Calculated properties

DFT-r2SCAN predicts that Lu$_{2}$MgPtO$_{6}$ (P2$_{1}$/c, No. 14) has a mass per unit volume of 9.90 g/cm3, a ΔE vs. competing phases of 42 meV per atom and an atomisation energy per atom of 6.05 eV/atom. DFT-r2SCAN gives Sc2GeSe (P63/mmc) a mass per unit volume of 4.76 g/cm3, a ΔE vs. competing phases of 20 meV per atom, an atomisation energy per atom of 5.03 eV/atom and an electronic DOS g(E$_{F}$) of 0.16 per eV per atom. DFT-r2SCAN predicts that InTa$_{4}$S$_{8}$ (R3m, No. 160) has a mass per unit volume of 6.97 g/cm3, a ΔE vs. competing phases of 31 meV per atom and an atomisation energy per atom of 5.55 eV/atom. DFT-r2SCAN predicts that Mg$_{4}$Ni$_{3}$Pt$_{9}$ (Pm$\bar{3}$m, No. 221) has a mass per unit volume of 14.48 g/cm3, a ΔE vs. competing phases of 79 meV per atom, an atomisation energy per atom of 4.98 eV/atom and an electronic DOS g(E$_{F}$) of 0.71 per eV per atom.